crystal	case	theory	remark	result
Ta3N5 glass	reaction Ta-N + H2O → Ta-OH + H-N of one molecule with one Ta-N bond, at one 2.09 Å bond picked as typical, with the attacked Ta bonded to 5 N, and the leaving N to 4 Ta at angles of 97°, 99° and 148° to the bond, before the molecule comes	r2SCAN+rVV10	a learned potential made the glass	Bader charge of the attacked Ta 2.53 e; Bader charge of the leaving N -1.60 e
Ta2O5 glass	reaction Ta-O + NH3 → Ta-NH2 + H-O of one molecule with one Ta-O bond, at one 1.92 Å bond picked for a low product, with the attacked Ta bonded to 5 O, and the leaving O to 2 Ta at an angle of 153° to the bond, in the product	r2SCAN+rVV10	a learned potential made the glass; other bonds change too; the attacked bond doesn't fully break	Bader charge of the attacked Ta 2.97 e; Bader charge of the leaving O -1.29 e; Bader charge of the molecule's N -1.40 e; Bader charge of the transferred H 0.65 e